| crystal | case | theory | remark | net GPC (Ru, 200 °C) [atoms/nm²] | net GPC (Ru, 300 °C) [atoms/nm²] |
|---|---|---|---|---|---|
| thermal ALD of Ru on Ru(0001) from Ru(C6H6)(chd), then HI, then H2 | doses: 10 Pa for 2 s then 100 Pa for 10 s then 100 Pa for 10 s, with 5 s purges, chd: 1,3-cyclohexadiene | a mean-field microkinetic model on rev-vdW-DF2 (worse than guessing on published processes) | this model missed its lab check; the model has no sink for the precursor's carbon, so any that stays limits growth; no growth of Ru, with solid C favoured; that may be false, as this functional puts deposition too far uphill; a gap in growth may be false, as a full layer can jam in the model | 0.00 | 0.024 |